[RPBE//r2SCAN+rVV10] (101) surface of α-cristobalite SiO2 with a single-silanol density of 4.9 nm⁻², etch step (*O)3SiBr + HF(g) + H2O(g) → (*O)3SiF + HBr(g) + H2O(g) (HF replacing Br, with H2O as the proton's relay), lateral cell size: 1.63 nm² (remark: r2SCAN+rVV10 missed its lab check on barriers; a higher saddle may lie on the way; a lower path may exist; the saddle covers only part of the step): energy barrier for the back reaction from the adsorbed product complex = 1.57 eV
[binary-encounter-Bethe (BEB) theory on G0W0 levels//ωB97X-D3(BJ)] gaseous GaMe(NMe3), name: methyl(trimethylamine)gallium (remark: not checked against measurements): Maxwell-averaged electron ionisation rate coefficient ⟨σv⟩ at Te = 2 eV = 1.4e-15 m³/s, Maxwell-averaged electron ionisation rate coefficient ⟨σv⟩ at Te = 3 eV = 6.9e-15 m³/s, Maxwell-averaged electron ionisation rate coefficient ⟨σv⟩ at Te = 5 eV = 3.3e-14 m³/s, Maxwell-averaged electron ionisation rate coefficient ⟨σv⟩ at Te = 10 eV = 1.5e-13 m³/s